{"compound": "bare (100) face of TiN", "system": "MoO2Cl2 adsorbed on a full inhibitor layer of butylamine (bound by BuNH2 → C4H10N* + ½ H2; 5.6 per nm²), less one molecule per cell,, supercell area 1.78 nm², p_gas = 10 Pa", "method": "transition-state theory on rev-vdW-DF2//r²SCAN+rVV10", "remark": "not checked against measurements; with estimated vibrations", "log10(θ) at adsorption-desorption equilibrium for the intact molecule, 400 °C, reactions ignored": 0.0}
{"compound": "amorphous SiO2 with 4.1 OH per nm²", "system": "(cyclopentadienyl)tris(dimethylamido)hafnium adsorbed on a full inhibitor layer of CF3COOH (bound by CF3COOH + OH* → C2O2F3* + H2O; 3.4 per nm²), less one molecule per cell,, 1.45 nm² cell, gas at 10 Pa", "method": "transition-state theory on HSE06-D3(BJ)//r²SCAN+rVV10", "remark": "not checked against measurements; one patch of a glass that a learned potential made; the slab has a lower form; with estimated vibrations", "log10(θ) at adsorption-desorption equilibrium for the intact molecule, 250 °C, reactions ignored": -8.7}
{"compound": "amorphous WO3 with 4.1 OH per nm² (a model of tungsten's native oxide), carrying the product of MoO2(acac)2 → MoO2(acac)* + acac*", "system": "H2 adsorbed, supercell area 1.46 nm², p_gas = 10 Pa", "method": "transition-state theory on optB88-vdW//r²SCAN+rVV10", "remark": "not checked against measurements; one patch of a glass that a learned potential made; the precursor's own reaction is doubtful", "log10(θ) at adsorption-desorption equilibrium for the intact molecule, 250 °C, reactions ignored": -7.3}
{"compound": "bare (111) face of copper", "system": "H2O adsorbed on a full inhibitor layer of CF3COOH (bound by CF3COOH → C2O2F3* + ½ H2; 6.1 per nm²), supercell area 1.48 nm², p_gas = 10 Pa", "method": "transition-state theory on optB88-vdW//r²SCAN+rVV10", "remark": "r2SCAN+rVV10 missed its lab check on layers' densities and losses; includes a rearrangement of the surface", "log10(θ) at adsorption-desorption equilibrium for the intact molecule, 250 °C, reactions ignored": -5.8}
{"compound": "amorphous HfO2 with 6.7 OH/nm²", "system": "ZrCl4 adsorbed on a full inhibitor layer of aniline (bound by aniline + OH* → C6H6N* + H2O; 4.2 per nm²), supercell area 1.19 nm², p_gas = 10 Pa", "method": "transition-state theory on ωB97M-V//r²SCAN+rVV10", "remark": "not checked against measurements; one patch of a glass that a learned potential made; with estimated vibrations", "log10(θ) at adsorption-desorption equilibrium for the intact molecule, 250 °C, reactions ignored": -7.6}
{"compound": "bare W(110)", "system": "tetrakis(dimethylamido)hafnium adsorbed on a full inhibitor layer of hexanethiol (bound by HexSH → C6H13S* + ½ H2; 6.1 per nm²), 1.48 nm² cell, gas at 10 Pa", "method": "transition-state theory on rev-vdW-DF2//r²SCAN+rVV10", "remark": "not checked against measurements; with estimated vibrations", "log10(θ) at adsorption-desorption equilibrium for the intact molecule, 250 °C, reactions ignored": -11.8}
{"compound": "bare (110) face of molybdenum", "system": "MoCl5 adsorbed on a full inhibitor layer of butyltrihydroxysilane (bound by Si(nBu)(OH)3 → SiC4H11O3* + ½ H2; 5.2 per nm²), supercell area 1.54 nm², p_gas = 10 Pa", "method": "transition-state theory on optB88-vdW//r²SCAN+rVV10", "remark": "not checked against measurements; each molecule is taken to wait as the bound ion; the adsorbed precursor is ionized, so this holds only at about one per cell; the reference layer relaxed to a lower form; with estimated vibrations", "log10(θ) at adsorption-desorption equilibrium for the intact molecule, 400 °C, reactions ignored": -1.5}
{"compound": "amorphous Al2O3 with 7.2 OH/nm²", "system": "(cyclopentadienyl)indium adsorbed on a full inhibitor layer of aniline (bound by aniline + OH* → C6H6N* + H2O; 4.5 per nm²), supercell area 1.11 nm², p_gas = 10 Pa", "method": "transition-state theory on rev-vdW-DF2//r²SCAN+rVV10", "remark": "not checked against measurements; one patch of a glass that a learned potential made; the slab has a lower form; with estimated vibrations", "log10(θ) at adsorption-desorption equilibrium for the intact molecule, 250 °C, reactions ignored": -10.1}
{"compound": "0.25 ML O(hcp)/Ru(0001) in the (2×2) phase", "system": "HfCl4 adsorbed on a full inhibitor layer of aniline (bound by aniline → C6H6N* + ½ H2; 4.0 per nm²), supercell area 1.76 nm², p_gas = 10 Pa", "method": "transition-state theory on optB88-vdW//r²SCAN+rVV10", "remark": "not checked against measurements; with estimated vibrations", "log10(θ) at adsorption-desorption equilibrium for the intact molecule, 250 °C, reactions ignored": -8.6}
{"compound": "hydroxylated rutile-type SnO2(110) with 4.7 μ1-OH and 4.7 μ2-OH per nm²", "system": "tricarbonyl(trimethylenemethane)ruthenium adsorbed on a full inhibitor layer of (dimethylamino)trimethylsilane (bound by SiMe3(NMe2) + H* → SiC3H9* + C2H7N; 2.3 per nm²), less one molecule per cell,, supercell area 1.29 nm², p_gas = 10 Pa", "method": "transition-state theory on optB88-vdW//r²SCAN+rVV10", "remark": "not checked against measurements; sensitive to the slab's thickness; with estimated vibrations", "log10(θ) at adsorption-desorption equilibrium for the intact molecule, 250 °C, reactions ignored": -6.0}
{"compound": "Si(100)-2×1:H, with a single H on every dimer atom", "system": "bis(acetylacetonato)dioxomolybdenum adsorbed, supercell area 2.36 nm², p_gas = 10 Pa", "method": "transition-state theory on rev-vdW-DF2//r²SCAN+rVV10", "remark": "not checked against measurements", "log10(θ) at adsorption-desorption equilibrium for the intact molecule, 250 °C, reactions ignored": -7.4}
{"compound": "native oxide of Co metal (wurtzite CoO(0001) model, 5.7 bridging OH groups per nm²)", "system": "dicarbonyl(cyclopentadienyl)(ethyl)ruthenium adsorbed, supercell area 1.40 nm², p_gas = 10 Pa", "method": "transition-state theory on rev-vdW-DF2//r²SCAN+rVV10", "remark": "not checked against measurements; this method nearly closes the oxide's gap", "log10(θ) at adsorption-desorption equilibrium for the intact molecule, 250 °C, reactions ignored": -9.4}
{"compound": "(0001) facet of wurtzite-type ZnO bearing 5.6 bridging hydroxyl (OH) groups per square nanometer", "system": "MoF6 adsorbed, supercell area 1.08 nm², p_gas = 10 Pa", "method": "transition-state theory on optB88-vdW//r²SCAN+rVV10", "remark": "not checked against measurements; includes a rearrangement of the surface; the polar slab has an unscreened field", "log10(θ) at adsorption-desorption equilibrium for the intact molecule, 250 °C, reactions ignored": 0.0}